First-principles data

calcium magnesium nitride (P3̄m1) by r2SCAN => effective mass of electrons in the (001) plane 0.29 mₑ, electron effective mass along the c axis 0.22 mₑ
ZnSbO2Cl (P21/m) by r²SCAN+rVV10 => electron effective mass at 9° from [101̄] 0.54 mₑ, effective mass of electrons along the crystallographic b axis 0.68 mₑ, electron effective mass at 22° from [101] 0.87 mₑ
C28H26N4O4 (P-1) by r²SCAN+rVV10 => electron effective mass along the a axis 2.1 mₑ
CdNiF6 (R-3) by r²SCAN+U => effective mass of electrons in the (001) plane 6.8 mₑ, electron effective mass along the c axis 3.6 mₑ
AgPb(BF4)F2 (P1) by r²SCAN+rVV10 => electron effective mass me* at 15° from a 0.94 mₑ, electron effective mass at 7° from [111̄] 1.1 mₑ, me* at 16° from b 1.8 mₑ
Bi3 Na3 S8 U1 (R3̄m) by r²SCAN+rVV10 => effective mass of electrons in the (001) plane 3.4 mₑ, electron effective mass along the c axis 44 mₑ
iodine dioxide (P2₁/c) by r²SCAN+rVV10 => electron effective mass at 8° from [101̄] 0.66 mₑ, effective mass of electrons along the crystallographic b axis 1.3 mₑ, electron effective mass at 3° from [101] 1.7 mₑ
Li4ScPu3Se8 (R-3m) by r2SCAN => effective mass of electrons in the (001) plane 5.0 mₑ, electron effective mass along the c axis 28 mₑ
F6 Ni1 Sn1 Zn1 (P312) by r²SCAN+U => effective mass of electrons in the (001) plane 6.1 mₑ, electron effective mass along the c axis 3.8 mₑ
TlUTe2Br (P21/m) by r²SCAN+rVV10 => electron effective mass at 15° from [101] 6.3 mₑ, effective mass of electrons along the crystallographic b axis 7.2 mₑ, electron effective mass at 15° from [101̄] 24 mₑ
Al1 Cu1 Se3 Sr1 (P2₁/m) by r2SCAN => effective mass of electrons along the crystallographic b axis 0.37 mₑ, electron effective mass at 14° from [101] 0.78 mₑ, electron effective mass at 10° from [101̄] 1.5 mₑ
Cs2 Ho1 Nd1 O4 (P3̄m1) by r2SCAN => effective mass of electrons in the (001) plane 0.43 mₑ, electron effective mass along the c axis 0.74 mₑ
MnZr(BO3)2 (R-3) by r²SCAN+U => effective mass of electrons in the (001) plane 2.9 mₑ, electron effective mass along the c axis 16 mₑ
Bi2 Ce1 Rb3 Se6 (C2/m) by r²SCAN+rVV10 => electron effective mass along the a axis 0.62 mₑ, effective mass of electrons along the crystallographic b axis 0.67 mₑ, conduction-band effective mass normal to the (001) plane 11 mₑ
F2 K2 O2 (P2₁/c) by r2SCAN => electron effective mass along the c axis 3.8 mₑ, effective mass of electrons along the crystallographic b axis 16 mₑ
Na3 O4 U1 (I4/mmm) by r²SCAN+U => effective mass of electrons in the (001) plane 3.0 mₑ